1. tetragonal Mn2N6Th3 (I4/mmm, No. 139): r²SCAN V/N 13 A^3/atom
2. trigonal AgCl6PuSr (P-31c, No. 163): r²SCAN+U V/N 29 A^3/atom